First-principles data

Task: estimate the PBEsol result for ZnSiSb2 [P4/mmm].
Answer: lattice constant a 3.534 Å, lattice constant c 6.685 Å, density 6.702 g/cm³ and mean distance to the nearest neighbour 2.989 Å

Q: What does PBE+D3(BJ) give for Mo3VS8 [Imm2] (+0.5% uniaxial strain along [001])?
A: The lattice constant a is 3.143 Å, the lattice constant b is 23.70 Å, the lattice constant c is 5.484 Å, the density is 4.839 g/cm³, the mean distance to the nearest neighbour is 2.375 Å and the shortest distance from S to its first shell of neighbours is 2.338 Å.

Q: What does PBEsol give for PbSnSSe [Pmm2] (-1.5% uniaxial strain along [001])?
A: The lattice constant a is 4.212 Å, the lattice constant b is 5.918 Å, the lattice constant c is 4.212 Å, the density is 6.912 g/cm³, the mean distance to the nearest neighbour is 2.860 Å and the shortest distance from Se to its first shell of neighbours is 2.956 Å.

Q: What does rev-vdW-DF2 give for ordered SnS0.5Se0.5 [Amm2]?
A: The lattice constant a is 4.194 Å, the lattice constant b is 4.186 Å, the lattice constant c is 11.61 Å, the density is 5.676 g/cm³, the mean distance to the nearest neighbour is 2.670 Å and the shortest distance from Sn to its first shell of neighbours is 2.601 Å.